Computed values

| Formula | Space group | Case | Method | Density of states N(E) averaged over approximately EF ± 0.4 eV [states/eV per atom] |
|---|---|---|---|---|
| NbWS2Se2 | P-6m2 | point defect Cl(Se), 12.5% Cl-doped | rev-vdW-DF2 | 0.300 |
| Si2CGe | Cm | neutral point defect V(C) (site 1 of 3), 36-atom host supercell | PBE+D3(BJ) | 0.133 |